formula  space group  system  functional  result  experiment
Ga3 In2 Sb5  R3m  -  PBE  volume 32.6 Å³/atom  -
C2 Ta1 Zr1  P4/mmm  -  SevenNet-0 (machine-learned potential)  shear modulus (Hill average) 147.8 GPa; Young's modulus (Hill average) 380.8 GPa; elastic constant C11 477.7 GPa; elastic constant C12 256.2 GPa; elastic constant C13 152.1 GPa; elastic constant C33 624.6 GPa  -
tetragonal PbTiO3  P4mm  -  PBEsol  lattice constant a 3.875 Å; lattice constant c 4.207 Å; density 7.967 g/cm³; mean distance to the nearest neighbour 1.996 Å  a = 3.903, c = 4.154 Å (tetragonal perovskite, 293 K), density 7.9 g/cm³ (single crystal)
Ge2 Se1 Te1  -  2D sheet  HSE06@PBE  theoretical band gap 1.21 eV  -
Ge2 Hf1 O8 Zr1  I-4  +1.6% (001) biaxial strain, out-of-plane dimension fixed  PBE  mean distance to the nearest neighbour 1.880 Å; shortest distance from Hf to its first shell of neighbours 2.172 Å; longest distance from Hf to its first shell of neighbours 2.297 Å  -
Fe1 Mn1 Pt6  P4/mmm  lattice parameters set to MnFeNi6 values  WC  density of states within about 0.2 eV of the Fermi level 1.022 states/eV per atom; spin polarisation near the Fermi level -6.46 %; largest spin moment on one atom 2.971 μB  -
Al2 As2 P1 Sb1  Imm2  -  PBE  density 3.803 g/cm³; mean distance to the nearest neighbour 2.477 Å; lattice constant a 4.080 Å; lattice constant b 12.72 Å; lattice constant c 6.000 Å; mean distance from the Sb site to its 4 nearest neighbours 2.807 Å  -
Bi1 La1 O1 Te2  P4/nmm  -  LDA  energy of formation -1.65 eV/atom  -